r2SCAN with HSE06 band edges run on KCa4B3O9 (Ama2, no. 40) (remark: only lower bounds) finished: p-type limit of E_F − E_V = 1.05 eV, n-type doping limit (E_CBM − E_F) = 1.74 eV
r2SCAN with HSE06 band edges run on HgZnS2 (Pmn21) finished: p-type limit of E_F − E_V = -0.13 eV, n-type doping limit (E_CBM − E_F) = -0.15 eV
r2SCAN+rVV10 with HSE06 band edges run on C16H15NO3S2 (P-1, no. 2) finished: p-type limit of E_F − E_V = -0.02 eV, n-type doping limit (E_CBM − E_F) = 1.71 eV
r2SCAN with HSE06 band edges run on SnTiCa2Si2O10 (P-1, no. 2) (remark: only lower bounds) finished: p-type limit of E_F − E_V = 1.49 eV, n-type doping limit (E_CBM − E_F) = 0.57 eV
r2SCAN with HSE06 band edges run on M'-lutetium orthotantalate (P2/c, no. 13) (remark: only lower bounds) finished: p-type limit of E_F − E_V = 1.26 eV, n-type doping limit (E_CBM − E_F) = 0.50 eV
r2SCAN+rVV10 with HSE06 band edges run on ZnCd3Te4 (P-43m, no. 215) finished: p-type limit of E_F − E_V = -0.34 eV, n-type doping limit (E_CBM − E_F) = -0.09 eV
r2SCAN+rVV10 with HSE06 band edges run on AgYBaSe3 (Cmcm, no. 63) finished: p-type limit of E_F − E_V = -0.43 eV, n-type doping limit (E_CBM − E_F) = 0.82 eV
r2SCAN+rVV10 with HSE06 band edges run on InCdAsS (R3m, no. 160) finished: p-type limit of E_F − E_V = 0.03 eV, n-type doping limit (E_CBM − E_F) = -0.51 eV
r2SCAN with HSE06 band edges run on GeIrSe (P21) finished: p-type limit of E_F − E_V = 0.33 eV, n-type doping limit (E_CBM − E_F) = 0.06 eV
r2SCAN+rVV10 with HSE06 band edges run on Sr4Se3S (R-3m, no. 166) finished: p-type limit of E_F − E_V = -0.48 eV, n-type doping limit (E_CBM − E_F) = -1.38 eV
r2SCAN+rVV10 with HSE06 band edges run on CuLa3SiSe7 (P63, no. 173) finished: p-type limit of E_F − E_V = -0.17 eV, n-type doping limit (E_CBM − E_F) = 0.44 eV
r2SCAN with HSE06 band edges run on alpha-PbO2-type tin(IV) oxide (Pbcn, no. 60) finished: p-type limit of E_F − E_V = 0.97 eV, n-type doping limit (E_CBM − E_F) = -2.46 eV
r2SCAN with HSE06 band edges run on LaPdSbO6 (P312) finished: p-type limit of E_F − E_V = 2.16 eV
r2SCAN with HSE06 band edges run on Hg2SrO2Cl2 (P21/c, no. 14) finished: p-type limit of E_F − E_V = 1.50 eV, n-type doping limit (E_CBM − E_F) = 0.04 eV
r2SCAN with HSE06 band edges run on BaZnP2O7 (P-1) (remark: only lower bounds) finished: p-type limit of E_F − E_V = 1.16 eV
r2SCAN with HSE06 band edges run on lanthanum copper oxyselenide (LaCuOSe) (P4/nmm, no. 129) (remark: only lower bounds) finished: p-type limit of E_F − E_V = -0.90 eV, n-type doping limit (E_CBM − E_F) = 1.99 eV
r2SCAN with HSE06 band edges run on AgGaGeS4 (I-4) finished: p-type limit of E_F − E_V = 0.75 eV, n-type doping limit (E_CBM − E_F) = 1.02 eV
r2SCAN with HSE06 band edges run on AlGaN2 (I-42d, no. 122) finished: p-type limit of E_F − E_V = 0.19 eV, n-type doping limit (E_CBM − E_F) = -0.76 eV
r2SCAN+rVV10 with HSE06 band edges run on AgCaSbTe3 (P21/m, no. 11) finished: p-type limit of E_F − E_V = 0.25 eV, n-type doping limit (E_CBM − E_F) = 0.79 eV
r2SCAN with HSE06 band edges run on CdCu2GeSe2S2 (Fmm2, no. 42) finished: p-type limit of E_F − E_V = 0.09 eV, n-type doping limit (E_CBM − E_F) = 0.43 eV
r2SCAN+rVV10 with HSE06 band edges run on InAgP2Se6 (P-31c, no. 163) finished: p-type limit of E_F − E_V = -0.10 eV, n-type doping limit (E_CBM − E_F) = 0.25 eV
r2SCAN with HSE06 band edges run on La2O2Te (I4/mmm) (remark: only lower bounds) finished: p-type limit of E_F − E_V = -0.25 eV, n-type doping limit (E_CBM − E_F) = -0.76 eV
r2SCAN with HSE06 band edges run on Al7GaN8 (Cm, no. 8) finished: p-type limit of E_F − E_V = 0.27 eV, n-type doping limit (E_CBM − E_F) = 0.12 eV
r2SCAN+rVV10 with HSE06 band edges run on ZnCd2Se2S (Cmc21, no. 36) finished: p-type limit of E_F − E_V = -0.25 eV, n-type doping limit (E_CBM − E_F) = -0.55 eV
r2SCAN+rVV10 with HSE06 band edges run on HgMgSe2 (P-4m2, no. 115) finished: p-type limit of E_F − E_V = 0.19 eV, n-type doping limit (E_CBM − E_F) = -0.34 eV
r2SCAN+rVV10 with HSE06 band edges run on CdI2-type nickel(IV) oxide finished: p-type limit of E_F − E_V = 1.28 eV, n-type doping limit (E_CBM − E_F) = -1.13 eV
r2SCAN with HSE06 band edges run on dicalcium stannate (Ca2SnO4) (Imma, no. 74) finished: p-type limit of E_F − E_V = 1.71 eV, n-type doping limit (E_CBM − E_F) = -0.02 eV
r2SCAN with HSE06 band edges run on ZnMgSeS (P3m1, no. 156) finished: p-type limit of E_F − E_V = 0.12 eV, n-type doping limit (E_CBM − E_F) = -0.27 eV
r2SCAN with HSE06 band edges run on AlIn3N4 (Cm, no. 8) finished: p-type limit of E_F − E_V = 0.73 eV, n-type doping limit (E_CBM − E_F) = -1.91 eV
r2SCAN+rVV10 with HSE06 band edges run on ScTbRb2Te4 (P2/m, no. 10) finished: p-type limit of E_F − E_V = -0.65 eV, n-type doping limit (E_CBM − E_F) = -0.81 eV
r2SCAN+rVV10 with HSE06 band edges run on hafnium triselenide (HfSe3) (P21/m, no. 11) finished: p-type limit of E_F − E_V = -0.83 eV, n-type doping limit (E_CBM − E_F) = -0.83 eV
r2SCAN with HSE06 band edges run on γ-YDS (P21/c, no. 14) finished: p-type limit of E_F − E_V = 1.34 eV, n-type doping limit (E_CBM − E_F) = 0.98 eV